Simulation summary

Crystal & Symmetry & System & Functional & VBM depth below vacuum [eV] \\
\hline
SrCaAuBi & F-43m & (111) surface, ending in half a plane of Au over Ca, from the bulk band edges & HSE06 & 3.20 \\
ordered ZnTe$_{0.75}$Se$_{0.25}$ & P$\bar{4}$3m & (100) slab, top layer a half layer of Zn, then 2 Te, from the bulk band edges & HSE06 & 5.46 \\
MgZr$_2$O$_5$ & Cmcm & (001) slab, top layer MgO, then O, from the bulk band edges & r2SCAN & 6.04 \\
ordered Mg$_{0.5}$Zn$_{0.5}$Se & P3m1 & (10$\bar{1}$2) slab, top layer a half layer of Mg, then Se, from the bulk band edges & r²SCAN+rVV10 & 6.46 \\